Simulation summary

crystal & space group & theory & result \\
\hline
triclinic SrVMoO$_6$ & #1 & r2SCAN+U & mean net atomic charge of Sr from Bader analysis 1.71 e; mean net atomic charge of V from Bader analysis 2.18 e; mean net atomic charge of Mo from Bader analysis 2.89 e; mean net atomic charge of O from Bader analysis -1.13 e \\
tetragonal YbFe$_2$Si$_2$ & #139 & DFT-r2SCAN & average Bader volume of Yb 14.5 Å^3; average Bader volume of Fe 13.3 Å^3; average Bader volume of Si 17.7 Å^3 \\
orthorhombic Ba$_4$InO & #63 & r2SCAN+rVV10 & magnetic moment per atom 0.17 μB/atom \\
triclinic C$_{25}$H$_{35}$NO$_4$ & #1 & DFT-HSE06 & computed minimum vertical gap between the valence and conduction bands 4.54 eV; computed band gap in the presence of spin-orbit coupling 4.54 eV \\
tetragonal La$_2$Pd$_3$ZnP$_4$ & #115 & DFT-r2SCAN & average volume per atom 18.2 Å³/atom \\
tetragonal Pd$_{14}$InAl & #123 & DFT-r2SCAN & Pd–Al nearest-neighbor distance 2.72 Å; shortest Pd–Pd distance 2.75 Å; Pd–In nearest-neighbor distance 2.77 Å \\
trigonal CsNaOs$_2$O$_8$ & #164 & DFT-r2SCAN & basal-plane hole effective mass 19 m₀ \\
trigonal CaYZn$_2$Al$_2$ & #164 & DFT-r2SCAN & optical reflectivity R at 450 nm 47 %; optical reflectivity R at 550 nm 48 %; optical reflectivity R at 633 nm 52 %; optical reflectivity R at 650 nm 53 % \\